DFT results

We ran PBE+D3(BJ) on a nanosheet of monoclinic ZnPS$_3$ [C2/m] (1 ML) and found that its cleavage energy E$_{cl}$ is 0.32 J/m2.
We ran MACE-MPA-0+D3(BJ) (machine-learned potential) on a nanosheet of rhombohedral Pt$_3$SeS$_5$ [R3] (1 ML) and found that its cleavage energy E$_{cl}$ is 0.68 J/m2.
We ran r2SCAN+D3(BJ) on a nanosheet of monoclinic ordered InTe$_{0.5}$Se$_{0.5}$ [Cm] (2-layer) and found that its cleavage energy E$_{cl}$ is 0.24 J/m2.
We ran rev-vdW-DF2 on a nanosheet of rhombohedral GeS [R3m] (1 ML) and found that its cleavage energy E$_{cl}$ is 0.43 J/m2.
We ran LDA on a nanosheet of molybdomenite (PbSeO$_3$) (3-layer) and found that its cleavage energy E$_{cl}$ is 1.19 J/m2.
When a nanosheet of alpha-AgF$_2$ (1 ML) is calculated with PBE+D3(BJ), the cleavage energy E$_{cl}$ is 0.55 J/m2.
We ran rev-vdW-DF2 on a nanosheet of monoclinic ordered SnS$_{0.5}$Se$_{1.5}$ [Pm] (2-layer) and found that its cleavage energy E$_{cl}$ is 0.32 J/m2.
When a nanosheet of 2H-TaS$_2$ [P6$_3$/mmc] (3-layer) is calculated with PBE+D3(BJ), the cleavage energy E$_{cl}$ is 0.55 J/m2.
When a sheet of C [Fmmm] (2 layers) is calculated with LDA, the cleavage energy E$_{cl}$ is 0.13 J/m2.
When a nanosheet of trigonal ZrAsBr [P3m1] (5-layer) is calculated with MACE-MPA-0+D3(BJ) (machine-learned potential), the cleavage energy E$_{cl}$ is 0.56 J/m2.
We ran PBE+D3 on a sheet of Ga2SeS [P3m1] (3 layers) and found that its cleavage energy E$_{cl}$ is 0.27 J/m2.
We ran LDA on a nanosheet of tetragonal LiSbO$_2$ [P4mm] (1 ML) and found that its cleavage energy E$_{cl}$ is 0.33 J/m2.
When a nanosheet of orthorhombic VAsO$_5$ [Pmn2$_1$] (2-layer) is calculated with PBE+D3(BJ), the cleavage energy E$_{cl}$ is 0.42 J/m2.
When a nanosheet of 1T-Nb$_2$CS$_2$ (2-layer) is calculated with PBE+D3(BJ), the cleavage energy E$_{cl}$ is 0.62 J/m2.
We ran PBE+D3(BJ) on a sheet of PdNb2S3Se3 [Cm] (1 layer) and found that its cleavage energy E$_{cl}$ is 0.53 J/m2.
We ran PET-OMAD-S+D3(BJ) (machine-learned potential) on a nanosheet of rhombohedral Sb$_2$S$_3$ [R$\bar{3}$m] (3-layer) and found that its cleavage energy E$_{cl}$ is 0.59 J/m2.